DFT results

At the r²SCAN level, Cu substituting for Al at the metastable form of the coincidence interface of Al-terminated θ-CuAl2(001) with Ta-terminated WC-type TaN(0001) (one antisite atom per 1.08 nm², 3:15 coincidence of surface cells, 15° rotation, TaN strained by 0.1% and -3.7%) (remark: this method missed its lab check; an idealized interface, with no sites tried inside the TaN; the clean interface may be only metastable; the host has moments that may be an artifact; the conductor would break within itself first; the fracture surfaces are metastable) shows a Rice-Wang change in the work of separation per antisite atom (negative if embrittling) (antisite atom on the CuAl2 fracture surface) of -0.77 eV and a change in the work of separation per area (antisite atom on the CuAl2 fracture surface) of -0.11 J/m².